Computed values

At the r²SCAN ΔSCF on HSE06 geometries level, an In atom (bonded to 5 O at 2.07 to 2.44 Å; 5.2 Å from the defect's centre; 0.6 Å into the amorphous Al2O3 from the interface) at an O vacancy with added H (charge +3; 0.9 Å into the amorphous In3GaZn2O8 from the interface) in a stack of amorphous Al2O3 on amorphous In3GaZn2O8 (remark: atoms' shifts narrowly missed their lab check; one small model of the interface; includes a wider rearrangement of the stack; atoms move off their sites; the passivant doesn't stay bonded at the defect) shows a defect-induced shift in the In 3d binding energy of the same atom of 0.99 eV.

According to r²SCAN ΔSCF, an In atom (neighbours O at 2.07, 2.11, 2.11, 2.21 and 2.47 Å; nearest metal In at 3.05 Å; 2.14 Å from the defect) at an O vacancy (charge +2; the missing O was bonded to 3 In; nearest metals In at 2.1 Å, In at 2.1 Å, In at 2.7 Å, Zn at 3.0 Å and In at 3.8 Å) in amorphous InZnO_x (In/Zn = 5/1) (remark: not checked against measurements; a learned potential made the glass; without the cell's charged background, about 0.2 eV higher per unit of positive charge) has a ΔBE(In 3d) relative to the In mean in the defect-free film of 0.58 eV.

At the HSE06 ΔSCF on r²SCAN geometries level, a P–In defect pair (P_Ge–In_Ge) in diamond-cubic germanium (#227) (at the measured lattice, charge 0, atom: In with 1 P at 2.56 Å and 3 Ge at 2.56 Å, part of the defect) (remark: such values missed their lab check, which had only other elements; one k-point can split like atoms by about 0.3 eV) shows an In 3d core-level binding energy shift relative to substitutional In on the Ge site in charge state -1 of 0.54 eV.

At the LAK ΔSCF on r²SCAN geometries level, an In atom (with a share of the trapped electrons; neighbours O at 2.18, 2.21, 2.21, 2.25 and 2.36 Å; nearest metal In at 2.89 Å; 3.93 Å from the defect) at interstitial H (charge -1; as a hydroxyl; nearest metals In at 2.6 Å, In at 2.7 Å, In at 2.8 Å, Zn at 3.2 Å and In at 3.2 Å) in amorphous In-Ga-Zn oxide (In:Ga:Zn = 4:1:1) (remark: not checked against measurements; a learned potential made the glass; it may ionize in a larger cell; metals trap two of the electrons, and in HSE06 such forms are almost never as stable as charge +1; without the cell's charged background, about 0.2 eV higher per unit of positive charge) shows a ΔBE(In 3d) relative to the In mean in the defect-free film of -0.15 eV.